Calculated properties

Within HSE06, Al-site Cu (CuAl) in rhombohedral AlLaO3 (ground-state structure at each charge state q) (remark: rough, as the host's stress is far from linear; not checked against measurements) is found to have a d(ET − EV)/dp, -1/-2 level of 40 meV/GPa and a rate of change with pressure of EC − ET for the (-1/-2) level of -49 meV/GPa.
Within HSEsol, Cd on Si's site in alpha-quartz SiO2 (P3221) (in its lowest form at each charge) (remark: a doubtful state; depends on the cell's size; not checked against measurements) is found to have a d(ET − EV)/dp, 0/-1 level of 181 meV/GPa and a rate of change with pressure of EC − ET for the (0/-1) level of -77 meV/GPa.